Calculated properties

BH2OC(CH3)(CHC(CH3)(O))* → BH2* + acac* on Ir(211) (acac: acetylacetonate) was studied in harmonic transition-state theory on r2SCAN+rVV10//rev-vdW-DF2 (remark: the same calculation in rev-vdW-DF2 missed its lab check on barriers; the barrier may be far too high, as the path may not begin at the reactant's lowest pose; the saddle is mainly another motion than the bond's breaking; further bonds break past the saddle), where its log10 of the backward rate constant in s⁻¹ (300 °C, per site at unit coverages) equals 2.9 and its log10 of the reaction probability per collision from the gas (300 °C) equals 0.0.